DFT results

Within DFT-HSE06, low-cristobalite BeF2(001) (6.6 Å thick film) is found to have a surface energy of 0.72 J/m2.